First-principles data

* Sr2Cu2AlGaN2 (P21/m), 2 + 2 superlattice: r2SCAN meta-GGA mean distance from Ga to its nearest neighbour 1.830 Å, mean distance from Al to its nearest neighbour 1.782 Å